Compound  Symmetry  System  Functional  Remark  Result
AlGa4Fe  I4/mcm, no. 140  substitutional Ge impurity at the Al site (GeAl), 1 out of 4  HSE06  doubtful  substitution energy 0.58 eV
NbTiZr2N4  P4mm, no. 99  substitutional C impurity at the N site (CN) (next to 4 Nb, 1 Ti and 1 Zr), 1 out of 16  HSE06  -  density of states within about 0.4 eV of the Fermi level 0.293 states/eV per atom
NiTi  P21/m  (001) surface, 9.3 Å film  rMS-RPBEl  -  density of states within about 0.2 eV of the Fermi level 0.634 states/eV per atom
V4AgS8  I-4m2  -  PBEsol  -  lowest optical phonon at the zone centre (negative if imaginary) 85.91 cm⁻¹
V2ScB6  P6/mmm, no. 191  neutral Sc-on-vanadium antisite (Sc_V), relative to the pure elements, supercell of 27 atoms  r²SCAN  -  defect formation energy -0.38 eV
OsRbCsO4  I-4, no. 82  substitutional Ba impurity at the Rb site (BaRb), 1 out of 4  LDA  -  net spin moment of the cell 0.930 μB; largest spin moment on one atom 0.128 μB
Pd4Hf3Mg  P4/mmm, no. 123  neutral vacancy on the Hf sublattice (VHf) (site 1 of 3), 32-atom simulation cell  r²SCAN  -  density of states within about 0.4 eV of the Fermi level 0.623 states/eV per atom
Sn3Sc5  P6_3/mcm, no. 193  substitutional Ga impurity at the Sn site (GaSn), 1 out of 12  r²SCAN  -  substitution energy 0.37 eV
RuCs4O4  I4/m, no. 87  -  r²SCAN+D3(BJ)  not the ground state; doubtful  hole mass (harmonic mean over directions) 3.136 m_e
Pt2Mg  I4_1/amd, no. 141  neutral Mg-on-Pt antisite (MgPt) (next to 4 Mg and 8 Pt), magnesium-rich, 24 atoms/cell  r²SCAN+SOC  doubtful: it includes the strain energy of another functional's geometry  defect formation energy -1.60 eV
wolframite-type scandium orthoniobate  -  substitutional Na impurity at the Nb site (NaNb), 1 out of 4  r²SCAN+D3(BJ)-ATM  -  substitution energy 12.93 eV
Mn4LaSe8  R-3m, no. 166  neutral vacancy on the Se sublattice (VSe) (site 2 of 2), 26-atom simulation cell  PBEsol  doubtful: the cells may differ in a second way, such as a distortion that only some of them made, so their differences needn't come from the stated change  density of states within about 0.4 eV of the Fermi level 0.715 states/eV per atom; spin polarisation near the Fermi level -1.19 %; net spin moment of the cell 23.08 μB; largest spin moment on one atom 3.816 μB
SnBa4P(101) surface  P4/mmm, no. 123  film thickness 4.6 Å  HSE06  doubtful: it includes the strain energy of another functional's geometry  surface energy 0.34 J/m2
AlTi2Sr3O9  P-3m1, no. 164  neutral vacancy on the O sublattice (VO) (next to 1 Al and 1 Ti), 45-atom simulation cell  HSE06  -  density of states within about 0.4 eV of the Fermi level 0.204 states/eV per atom
Ga4Mn3  R-3m, no. 166  neutral vacancy on the Mn sublattice (VMn) (14-fold site), 28-atom simulation cell  r²SCAN  -  density of states within about 0.4 eV of the Fermi level 0.511 states/eV per atom; spin polarisation near the Fermi level -29.09 %; net spin moment of the cell 35.55 μB; largest spin moment on one atom 3.562 μB
AuPd2Hf(110) surface  P4/mmm, no. 123  film thickness 12.1 Å  r²SCAN+SOC  -  work function 4.63 eV
Sc2SnAs  R-3m  Lu substituting for Sc, 1 in 14  BEEF-vdW  -  density of states within about 0.4 eV of the Fermi level 0.391 states/eV per atom
Zn2MgSSe2  P3m1, no. 156  -  optPBE-vdW  doubtful: it includes the strain energy of another functional's geometry  energy of formation -0.97 eV/atom
Y6P2Sb3As  Cm, no. 8  -  PET-OMAD-S (machine-learned potential)  -  volume 25.4 Å³/atom
GaCuMg4  I422, no. 97  substitutional In impurity at the Mg site (InMg), 1 out of 16  r²SCAN  -  substitution energy -0.09 eV
Sn4PtIr(101) surface  P4/mmm, no. 123  film thickness 14.8 Å  vdW-DF-cx  -  work function 4.38 eV
Pt2HfMgSbAs  Fdd2, no. 43  -  optB88-vdW  doubtful: it includes the strain energy of another functional's geometry  energy of formation -0.75 eV/atom
Ni3Pt4CoFe  Cm, no. 8  -  PBEsol  -  mean distance from Fe to its 12 nearest neighbours 2.625 Å; mean distance from Co to its 12 nearest neighbours 2.617 Å
ZnCdMg2S4  P3m1, no. 156  neutral vacancy on the Zn sublattice (VZn) (site 2 of 2), 48-atom simulation cell  HSE06  -  calculated widest gap near the Fermi level 2.592 eV; calculated gap between filled and empty levels 0.032 eV; net spin moment of the cell 2 μB; largest spin moment on one atom 0.361 μB